First-principles data

monoclinic Ti₆NbAl₅ (No. 10), external pressure of 12 GPa
functional: BLYP
electronic DOS in a window of about ±0.4 eV centered on the Fermi energy: 0.782 states/eV per atom

UCo3 (R-3m), +3% biaxial strain in the (0001) plane
functional: r2SCAN
electronic DOS in a window of about ±0.4 eV centered on the Fermi energy: 1.558 states/eV per atom
strain-induced change in total energy: 29.33 meV atom⁻¹
avg. in-plane stress (+ = tension): 11.41 GPa